PdNiAgIn2 [No. 156] (at 4 GPa) was studied in HSE06 hybrid DFT, where its V/N equals 17.6 A^3/atom.

Within r2SCAN meta-GGA, Ga6NP4As [No. 156] is found to have a V/N of 19.1 A^3/atom.

ScInAl2N4 [No. 115] (+0.8% equibiaxial strain in (001)) was studied in PET-OMat-S (machine-learned potential), where its V/N equals 12.9 A^3/atom.

SrSb3 [No. 12] was studied in SevenNet-l3i5 (machine-learned potential), where its V/N equals 34.3 A^3/atom.

Nb6MoPt [No. 200] was studied in r2SCAN meta-GGA, where its V/N equals 17.5 A^3/atom.

SrYAu2Zn2 [C2/m] was studied in r2SCAN meta-GGA, where its V/N equals 22.9 A^3/atom.

Within r2SCAN meta-GGA, Cu2SnSb [P-6m2] is found to have a V/N of 19.0 A^3/atom.

Within GGA-PBEsol, SrMg4S5 [C2/m] is found to have a V/N of 19.2 A^3/atom.

MgSeO4 [No. 82] was studied in MACE-MPA-0 (machine-learned potential), where its V/N equals 19.6 A^3/atom.

Ti2CuAg3 [No. 187] was studied in GGA-PBEsol, where its V/N equals 15.6 A^3/atom.

ZrTi2CuGa2 [No. 139] was studied in MACE-MPA-0 (machine-learned potential), where its V/N equals 16.3 A^3/atom.

SrMg2P2 [No. 139] was studied in GGA-PBEsol, where its V/N equals 22.0 A^3/atom.